DFT results

PET-OMAD-S (machine-learned potential) predicts that a neutral tungsten vacancy defect in TaWS4 [P-6m2] (24-site supercell, all Δμ = 0 relative to the elemental phases) (remark: doubtful: it includes the strain energy of another functional's geometry) has an E_f of 6.22 eV.